| formula | symmetry | case | method | remark | result | experiment |
|---|---|---|---|---|---|---|
| tetragonal RuAl2 | I4/mmm, #139 | (100) plane strained biaxially by -0.75% | r2SCAN meta-GGA | - | lattice constant c 8.375 angstrom; D_calc 6.323 g/cm³; average nearest-neighbour interatomic distance 2.579 angstrom; shortest Ru nearest-neighbour distance 2.579 angstrom; maximum distance from Ru to its first-shell neighbors 3.138 angstrom; ε_zz (z normal to the (100) plane) 0.535 % | unstrained RuAl2 (Fddd): density 6.206 g/cm³ (X-ray) |
| kyanite (Al2SiO5) | P-1 | +1.5% uniaxial strain along [010] | G0W0+BSE | - | real part of the complex refractive index at 589 nm with excitonic effects 1.695 | unstrained Al2SiO5 (kyanite, P-1): refractive index 1.72 (at 589 nm) |
| cubic TlPdF3 | Pm-3m, #221 | - | HSE06 hybrid DFT | - | calculated E_gap 0.0 eV | - |
| tetragonal LaAg2Pb2 | I4/mmm, #139 | - | LDA (VWN) | - | calculated E_gap 0.0 eV | - |
| orthorhombic Ir5Zn3 | Cmmm, #65 | - | vdW-DF2 | - | average volume per atom 16 Å³/atom | - |
| tetragonal AuSnBi | I4mm, #107 | - | rVV10 | - | average volume per atom 27 Å³/atom | - |
| orthorhombic CdHgZn3Se5 | Imm2, #44 | (001) plane strained biaxially by +1% | MACE-MPA-0+D3(BJ) (machine-learned potential) | - | energy relative to the unstrained structure 0.742 meV per atom; average in-plane normal stress (+ tensile, − compressive) 0.463 GPa | - |
| cubic YPd2Bi | Pm-3m, #221 | - | TPSS | doubtful: it includes the strain energy of another functional's geometry | ΔH_f -0.6 eV atom⁻¹ | - |